| Formula | Space group | Theory | Remark | E_mix (ref. GaTe and AlTe, both Fm-3m) [meV per atom] |
|---|---|---|---|---|
| ordered Al0.75Ga0.25Te | Pm-3m | GGA-PBEsol | doubtful | -5.939 |
| ordered Al0.5Ga0.5Te | P4/mmm | DFT-LDA | doubtful | -8.692 |